At the phonons at Γ and the response to a field (r2SCAN+rVV10) level, NaGaTe2 (sodium gallium telluride) (I4/mcm) shows a DC dielectric constant specified in the AMSET settings of 16.1 and an effective polar phonon frequency in energy units of 19 meV.

At the r²SCAN level, In2V2O7 (Fd-3m) (remark: the magnetic order is undecided) shows a magnetic moment of 0.18 Bohr magnetons per atom.

According to an optimally tuned hybrid with spin-orbit coupling, Hf7SiO16 (P1) has a calculated VBM–CBM gap of 6.97 eV.

At the r2SCAN+rVV10 level, Ca2Ba2P2O (I4/mmm) shows a calculated VBM–CBM gap of 0.76 eV.